Computed values

Formula	System	Theory	Remark	Change on doping in the vacuum-level step (polarization's positive face minus polarization's negative face) [eV]
a free-standing (001) film of 6 cation layers cut from polar orthorhombic (Pca21) HfO2	polar axis c, 1×2 cell, with 2 × (OH⁻ added on the positive face and H⁺ added on the negative face), doped with 2 La for Hf and 1 O vacancy per 52 Å² cell, dopants in the outermost cation layer at the polarization's positive face	r²SCAN+rVV10	not checked against measurements; sensitive to the arrangement of H	-0.35